[AM05] orthorhombic TiNiSi (Pnma), +3.6% shear strain between [010] and [001]: density of states within about 0.4 eV of the Fermi energy = 0.541 states/eV per atom